bare (0001)-oriented Ru, band of the symmetric Ru-C stretch of CH3 bonded to three Ru (one mode per cell) at the reacting site after the step InMe3 → InMe2* + Me*, A_cell = 1.0 nm² by rev-vdW-DF2 (remark: the product may have lower forms) => mean length of the bonds involved in the stretch 2.291 Å
low-cristobalite SiO₂(101) (single-silanol coverage: 4.9 nm⁻²), band of the O-H stretch of weakly hydrogen-bonded OH bonded to Hf and Si (one mode per cell) at the reacting site after the step O-HfCl3* + H2Se → O-HfCl2(SeH)* + HCl (earlier: HfCl4 binds at O-H and loses Cl as HCl), A_cell = 1.6 nm² by HSE06-D3(BJ) (remark: the product may have lower forms) => mean length of the bonds involved in the stretch 0.970 Å
(OH + H)/AlN(101̄0) at full coverage (one OH atop each surface Al, one H atop each surface N), band of the antisymmetric Hf-N stretch of N bonded to two C and Hf (mixed with the rock of CH3 bonded to N; skeletal bend at N bonded to two C and Hf; 2 modes per cell) at the reacting site after the step O-H* + Hf(NMe2)4 → O-Hf(NMe2)3* + HNMe2, A_cell = 0.9 nm² by r2SCAN+rVV10 (remark: the product may have lower forms) => mean length of the bonds involved in the stretch 2.071 Å
β-Si3N4(0001) with 6.0 OH and 6.0 NH per nm², band of the antisymmetric Si-O stretch of O bonded to two Si (one mode per cell) at the reacting site after the step O-H* + SiMe3(NMe2) → O-SiMe3* + HNMe2, 1.5 nm² cell by DFT (PBEsol) (remark: the product may have lower forms) => mean length of the bonds involved in the stretch 1.653 Å
clean a-InGaZnO₄, band of the Ga-C stretch of CH3 bonded to Ga (one mode per cell) at the reacting site after the step AlMe2* → AlMe* + Me* (earlier: AlMe3 monomer dissociates at its bond to Me), A_cell = 1.2 nm² by r2SCAN+rVV10 (remark: one small patch, and a learned potential made the glass; the product may have lower forms) => mean length of the bonds involved in the stretch 1.934 Å, interatomic force constant along the bond axis, from the Cartesian Hessian 13.0 eV/Å²
hydroxylated bixbyite Y2O3(111), with 3.1 bridging OH per nm², band of the symmetric Mo-O stretch of O bonded to Mo and Y (one mode per cell) at the reacting site after the step O-H* + MoO2Cl2 → O-MoO2Cl* + HCl, 1.9 nm² cell by rev-vdW-DF2 (remark: the product may have lower forms) => mean length of the bonds involved in the stretch 1.738 Å
H-terminated Si(110) (apart from the reaction site), band of the Si-H stretch of SiH bonded to three Si (4 modes per cell) beside the reacting site before the step BCl3(g) → BCl2* + Cl* (at two bonded surface atoms (bare Si and bare Si)), A_cell = 1.3 nm² by r2SCAN+rVV10 => mean length of the bonds involved in the stretch 1.495 Å, interatomic force constant along the bond axis, from the Cartesian Hessian 15.8 eV/Å²
bare (111)-oriented Ir, band of the antisymmetric Mo-F stretch of F bonded to Mo (the higher in wavenumber of 2 such; one mode per cell) at the reacting site after the step MoF6 → MoF5* + F*, A_cell = 1.0 nm² by rev-vdW-DF2 (remark: the product may have lower forms) => mean length of the bonds involved in the stretch 1.850 Å
clean rutile SnO₂(110), band of the symmetric Hf-O stretch of O bonded to Hf and two Sn (mixed with the skeletal bend at Sn bonded to six O; one mode per cell) at the reacting site after the step HfCl4 → HfCl3* + Cl*, A_cell = 1.3 nm² by r2SCAN+rVV10 (remark: the product may have lower forms) => mean length of the bonds involved in the stretch 2.034 Å, interatomic force constant along the bond axis, from the Cartesian Hessian 9.7 eV/Å², relative weight of the specified vibration in the band 32 %
bare (110)-oriented Mo, band of the C-H stretch of CH bonded to two C and N (2 modes per cell) at the reacting site after the step SiH3(NiPr2) → SiH3* + NiPr2*, A_cell = 1.1 nm² by r2SCAN+rVV10 (remark: the product may have lower forms) => mean length of the bonds involved in the stretch 1.123 Å, interatomic force constant along the bond axis, from the Cartesian Hessian 20.4 eV/Å²
hydroxylated monoclinic ZrO2(001), with 7.5 bridging OH per nm², band of the O-H stretch of weakly hydrogen-bonded OH bonded to two Zr (one mode per cell) at the reacting site after the step O-H* + MoO2Cl2 → O-MoO2Cl* + HCl, 1.1 nm² cell by DFT (PBEsol) (remark: the product may have lower forms) => mean length of the bonds involved in the stretch 0.981 Å
hydroxylated (0001) surface of hexagonal La₂O₃ with 10.0 OH groups per square nanometer, band of the O-H stretch of weakly hydrogen-bonded OH bonded to three La (2 modes per cell) at the reacting site after the step O-H* + MoO2Cl2 → O-MoO2Cl* + HCl, A_cell = 1.2 nm² by r2SCAN+rVV10 (remark: one of several forms of this termination; the product may have lower forms) => mean length of the bonds involved in the stretch 0.964 Å, interatomic force constant along the bond axis, from the Cartesian Hessian 48.9 eV/Å², H···Cl/O hydrogen-bond distance 2.59 Å
bare Al(111), band of the antisymmetric C-H stretch of CH3 bonded to Al (2 modes per cell) at the reacting site after the step SiMe3* → SiMe2* + Me* (earlier: SiMe3(NMe2) dissociates at its bond to NMe2), 1.1 nm² cell by DFT (PBEsol) (remark: the product may have lower forms) => mean length of the bonds involved in the stretch 1.105 Å
OH-covered monoclinic HfO₂(1̄11) (2.3 terminal OH nm⁻², 2.3 bridging OH nm⁻²), band of the Hf-O stretch of O bonded to Hf and Si (one mode per cell) at the reacting site after the step O-H* + SiMe3Cl → O-SiMe3* + HCl, A_cell = 1.3 nm² by DFT (PBEsol) (remark: the product may have lower forms) => mean length of the bonds involved in the stretch 2.013 Å
hydroxylated α-Al₂O₃(0001) slab bearing 15.3 bridging OH per square nanometer of surface, band of the Mo-Cl stretch of Cl bonded to Mo (mixed with the skeletal bend at Mo bonded to three Cl and two O; the higher in wavenumber of 2 such; 2 modes per cell) at the reacting site after the step O-MoCl4* + H2O → O-MoCl3(OH)* + HCl (earlier: MoCl5 binds at O-H and loses Cl as HCl), A_cell = 1.4 nm² by rev-vdW-DF2 (remark: the product may have lower forms) => mean length of the bonds involved in the stretch 2.328 Å
bare (111)-oriented Rh, band of the symmetric Rh-C stretch of CH2 bonded to C and two Rh (mixed with the skeletal bend at CH2 bonded to C and two Rh; skeletal bend at Rh bonded to C and 9 Rh; one mode per cell) at the reacting site before the step Et* + H* → C2H6 (earlier: C2H6 dissociates at a bond to H), A_cell = 1.0 nm² by DFT (PBEsol) => mean length of the bonds involved in the stretch 2.122 Å